Simulation summary

Q: What does PBEsol give for the Hf-Ta-Nb compound HfTaNb6 (space group #38)?
A: The bulk modulus B is 172 GPa.

Q: What does r²SCAN+SOC give for Hf substituting for Sc in ScZrRuIr (space group F-43m) (1 in 8)?
A: The substitution energy E_sub is 0.2 eV.

Q: What does vdW-DF-cx give for Re substituting for Si (site 2 of 2) in SiSe2 (space group P21/c) (1 in 8) (remark: doubtful)?
A: The computed widest DOS gap near the Fermi level EF is 0.388 eV.
Measurements on undoped SiSe2 (phase not stated) find a band gap of 2.4 eV.

Q: What does rVV10 give for a neutral S vacancy (3-fold site) in CdHg2S3 (space group C2) (24-atom cell, from the pure elements)?
A: The E_form is 1.5 eV.

Q: What does r2SCAN give for a neutral Sc monovacancy (V_Sc) in Y-Sc-Cu compound Y2ScCu3 (space group #123) (24 atoms/cell)?
A: The mean outward displacement of first-shell atoms from the defect site is 0.269 Å and the largest displacement of a host atom is 0.471 Å.

Q: What does HSE06 give for the (100) surface of ScTe4 (space group P4/mcc) (12.6 Å film)?
A: The computed smallest direct gap is 1.035 eV.

Task: estimate the r2SCAN result for the ruthenium iridium oxide Ru2IrO6 (space group #164).
Answer: DOS within ~0.2 eV of EF 0.342 states/eV per atom

Q: What does HSE06 give for NaTiAlTaO6 (space group #146)?
A: The computed energy band gap is 2.2 eV.